First-principles data

Calculations on α-cristobalite silicon(IV) oxide with DFT-r2SCAN yield a calculated largest eigenvalue gap in the neighborhood of the Fermi level of 6.216 eV and a calculated energy separation between the highest filled and lowest empty states of 6.216 eV. In experiments on SiO2 (amorphous, fused silica), the band gap is 9.0 eV (298 K).